First-principles data

| Formula | Case | Theory | Remark | Result |
|---|---|---|---|---|
| Ge_2Si≡Ge• defect near the interface of SiO2 on unstrained Si0.25Ge0.75(001) | 0.5 Å into the Si0.25Ge0.75 from interface 2, total charge 0, reaction: Ge-H → bare Ge + H in a nearby bond | DFT (r2SCAN) | one path at one site in one model; more than one step, with one saddle converged; only H's modes are counted; the same calculation in HSE06 missed its lab check | zero-point correction to the forward barrier (with hydrogen) -0.062 eV; zero-point correction to the forward barrier (with deuterium) -0.044 eV; zero-point correction to the reverse barrier (with hydrogen) -0.050 eV; zero-point correction to the reverse barrier (with deuterium) -0.035 eV; zero-point correction to the reaction energy (with hydrogen) -0.012 eV; zero-point correction to the reaction energy (with deuterium) -0.009 eV |
| silicon dangling bond with two O back-bonds and one Si back-bond near the SiO2/Si(001) interface (model no. 2) | 0.9 Å into the amorphous SiO2 from interface 1, total charge 0, reaction: Si-F + H2O → Si-OH + HF | DFT (r2SCAN) | one path at one site in one model; the products have a lower arrangement; only H's modes are counted, with one too many at the saddle; not checked against measurements | zero-point correction to the forward barrier (with hydrogen) -0.022 eV; zero-point correction to the forward barrier (with deuterium) -0.016 eV; zero-point correction to the reverse barrier (with hydrogen) -0.008 eV; zero-point correction to the reverse barrier (with deuterium) -0.006 eV; zero-point correction to the reaction energy (with hydrogen) -0.015 eV; zero-point correction to the reaction energy (with deuterium) -0.010 eV |
| a Ge dangling bond (backed by two Si and one Ge) near the interface of SiO2 on relaxed Si0.75Ge0.25(001) | 0.9 Å into the Si0.75Ge0.25 from interface 1, total charge +1, reaction: Ge-H → bare Ge + H in a nearby bond | DFT (r2SCAN) | one path at one site in one model; the products have a lower arrangement; only H's modes are counted; the same calculation in HSE06 missed its lab check | zero-point correction to the forward barrier (with hydrogen) -0.058 eV; zero-point correction to the forward barrier (with deuterium) -0.041 eV; zero-point correction to the reverse barrier (with hydrogen) -0.063 eV; zero-point correction to the reverse barrier (with deuterium) -0.045 eV; zero-point correction to the reaction energy (with hydrogen) 0.005 eV; zero-point correction to the reaction energy (with deuterium) 0.003 eV |
| surface reaction Co(CH2CHCH2)(CO)3(ads) + O(ads) → Co(CH2CHCH)(CO)3(ads) + OH(ads) on Co(0001) | - | rev-vdW-DF2 | - | zero-point correction to the forward barrier -0.11 eV |
| V_O near the interface of orthorhombic Hf0.5Zr0.5O2 with its (100) face on amorphous Al2O3 | 5.9 Å into the orthorhombic Hf0.5Zr0.5O2 from interface 1, total charge 0, reaction: among the atoms of the O vacancy + H2, a step that breaks Zr-H and Hf-H and forms Hf-H | DFT (r2SCAN) | one path at one site in one model; a more direct path may be much lower; the start was held apart, and is no minimum; a doubtful saddle; no saddle lies above both ends; only H's modes are counted; not checked against measurements | zero-point correction to the forward barrier (with hydrogen) 0.000 eV; zero-point correction to the forward barrier (with deuterium) 0.000 eV; zero-point correction to the reverse barrier (with hydrogen) -0.028 eV; zero-point correction to the reverse barrier (with deuterium) -0.019 eV; zero-point correction to the reaction energy (with hydrogen) 0.028 eV; zero-point correction to the reaction energy (with deuterium) 0.019 eV |
| Ga DB backed by three N atoms near the GaN(1-100)/SiO2 interface | 0.7 Å into the GaN from interface 1, total charge +1, reaction: Ga-H + H on an anion → bare Ga + H2 | DFT (r2SCAN) | one path at one site in one model; the H2 is bound to the site; the end is hardly a minimum; only H's modes are counted, with one too many at the saddle; not checked against measurements | zero-point correction to the forward barrier (with hydrogen) -0.077 eV; zero-point correction to the forward barrier (with deuterium) -0.054 eV; zero-point correction to the reverse barrier (with hydrogen) -0.017 eV; zero-point correction to the reverse barrier (with deuterium) -0.012 eV; zero-point correction to the reaction energy (with hydrogen) -0.060 eV; zero-point correction to the reaction energy (with deuterium) -0.042 eV |
| Si dangling bond back-bonded to three Si atoms near the HfSiO4/Si(001) interface | 0.6 Å into the Si from interface 1, the upper (001) face of Si against HfSiO4, total charge +1, reaction: Si-H + H on an anion → bare Si + H2 | DFT (r2SCAN) | one path at one site in one model; the H2 is bound to the site; the reactants have a lower arrangement; only H's modes are counted, with one too many at the saddle; the same calculation in HSE06 missed its lab check | zero-point correction to the forward barrier (with hydrogen) -0.116 eV; zero-point correction to the forward barrier (with deuterium) -0.082 eV; zero-point correction to the reverse barrier (with hydrogen) -0.019 eV; zero-point correction to the reverse barrier (with deuterium) -0.014 eV; zero-point correction to the reaction energy (with hydrogen) -0.097 eV; zero-point correction to the reaction energy (with deuterium) -0.069 eV |
| reaction Ni(CH2CHCH2)(Cp)* → Ni(Cp)* + CH2CHCH2* on Ni/Si-terminated NiSi(111) precovered with 2.6 Si per nm² | 1.16 nm² cell | rev-vdW-DF2 | - | zero-point correction to the forward barrier 0.01 eV |